{"compound": "Cu4NiSi2S7", "space_group": "P1, #1", "system": "Ga(Si), substituted fraction x = 1/4", "method": "PET-OMat-S (machine-learned potential)", "substitutional energy [eV]": -0.1}
{"compound": "Fe2CoRu5Ga8", "space_group": "I4/mmm, #139", "method": "GGA-PBEsol", "enthalpy of formation [eV atom⁻¹]": -0.3}
{"compound": "CrB-type ZrAl", "space_group": "Cmcm, #63", "system": "Hf(Zr), substituted fraction x = 1/12", "method": "r2SCAN+SOC", "electronic DOS in a window of about ±0.4 eV centered on the Fermi energy [states/eV per atom]": 0.703}
{"compound": "Ta2WGe6", "space_group": "C222, #21", "system": "Ga(Ge) (next to 5 Ge, 2 Ta and 3 W), substituted fraction x = 1/24", "method": "r2SCAN meta-GGA", "cell length a [angstrom]": 4.911, "lattice constant b [angstrom]": 8.582, "c-axis length [angstrom]": 6.706, "average distance from the impurity site to the 10 nearest atoms [angstrom]": 2.764, "atomic volume change ΔΩ/Ω0 [%]": -0.048}
{"compound": "Mn2CrGeS6", "space_group": "R3, #146", "system": "Ge(i)^0, supercell size: 30 atoms", "method": "r2SCAN meta-GGA", "electronic DOS in a window of about ±0.4 eV centered on the Fermi energy [states/eV per atom]": 0.273, "spin polarization near the Fermi level [%]": 54.20, "M_tot per cell [μ_B]": 33.3, "maximum site-projected spin moment [μ_B]": 4.209}
{"compound": "Ru6Pt", "space_group": "C2/m, #12", "system": "(100)-oriented surface, 13.3 Å thick", "method": "GGA-PBEsol", "work function Φ [eV]": 4.8}
{"compound": "TiAu", "system": "(100) film, about 14 Å thick, with Cu for the outermost Au", "method": "SOGGA", "electronic DOS in a window of about ±0.2 eV centered on the Fermi energy [states/eV per atom]": 1.119, "spin polarization near the Fermi level [%]": 12.04, "maximum site-projected spin moment [μ_B]": 0.985}
{"compound": "PdCu3Ga3", "space_group": "P63/m", "method": "PET-OMAD-S (machine-learned potential)", "average volume per atom [Å³ per atom]": 13}